Formula & Symmetry & Functional & Elastic constant C44 [GPa] & Energy of mixing from SnGe5Si2 and SnC5Si2 in the I-4 structure [meV/atom] & Poisson's ratio (Hill average) & Vickers hardness (empirical estimate) [GPa] & Longitudinal speed of sound in a polycrystal [km/s] & Transverse speed of sound in a polycrystal [km/s] \\
\hline
SnGeC$_{4}$Si$_{2}$ & I$\bar{4}$, No. 82 & SevenNet-0 (machine-learned potential) & 148.1 & -189.5 & 0.271 & 15.79 & 8.154 & 4.572 \\